First-principles data

[Stillinger-Weber (force field)] monoclinic Cd3HgZnTe5 in Cm, #8: VRH shear modulus G = 18.83 GPa, Young's modulus (Voigt–Reuss–Hill average) = 49.52 GPa, ν_H = 0.315, longitudinal acoustic velocity (polycrystalline average) = 3.325 km/s, polycrystalline transverse sound velocity = 1.729 km/s, Θ_D (elastic) = 180.1 K